1. GeSeTeTl2 in P21/m: DFT-r2SCAN density ρ 7.194 g cm⁻³, nearest-neighbor distance averaged over all atoms 2.791 angstrom, lattice parameter along the a axis 8.859 angstrom, b lattice parameter 4.231 angstrom, lattice constant c 9.156 angstrom, interaxial angle β in the conventional cell 112.3 degrees
2. Cd4OTe3 in P-43m: DFT-r2SCAN density ρ 5.999 g cm⁻³, nearest-neighbor distance averaged over all atoms 2.479 angstrom, lattice parameter along the a axis 6.170 angstrom, mean nearest-neighbour (NN) distance of tellurium for a coordination number of 4 2.832 angstrom, mean nearest-neighbour (NN) distance of oxygen for a coordination number of 4 2.268 angstrom